With DFT-r2SCAN, we obtain for K₅BaNb₆O₁₈ (space group P3̄m1) a resistivity–mean free path product of 40.4 10⁻¹⁶ Ω m², a product of bulk resistivity and mean free path along the most favourable axis of 37.4 10⁻¹⁶ Ω m², a ρλ along the worst axis of 48.1 10⁻¹⁶ Ω m² and a transport spin polarisation P_t (negative for minority spin) of 0.00 %.